DFT results

Formula, Symmetry, Method, Result
C7H17EuO11, P-1, r2SCAN+rVV10, magnetisation 0.23 T
CaBi2O10P2, Fdd2, HSE06, computed least direct gap 3.10 eV; computed band gap with spin-orbit coupling 2.56 eV; computed least direct gap with spin-orbit coupling 2.58 eV